Computed values

formula	space group	method	remark	energy of formation [eV/atom]
Hf3N6Nb2Ti	No. 164	PBEsol	-	-1.73
Mo6S8Sb	No. 148	r2SCAN	doubtful: it includes the strain energy of another functional's geometry	-0.70
BaO6PbZr2	No. 38	PBEsol	-	-2.99
CaO6SrTa2	No. 121	SevenNet-0 (machine-learned potential)	-	-2.85
CoFe2Mn	No. 44	PET-OMat-S (machine-learned potential)	-	0.04
Ga4AlPAs4	I-4m2	SevenNet-l3i5 (machine-learned potential)	-	-0.39
GaLaZn	No. 187	SevenNet-0 (machine-learned potential)	-	-0.56
AlBN2	No. 25	optB88-vdW	doubtful: it includes the strain energy of another functional's geometry	-1.07
C10Si8SnZr	No. 160	PBEsol	-	-0.03
AuNiPdSn	No. 156	PBEsol	-	0.13
K6Mn7O14	No. 148	PBE+U	-	-1.91
Cu3MgO4	No. 215	vdW-DF2	doubtful: it includes the strain energy of another functional's geometry	-1.22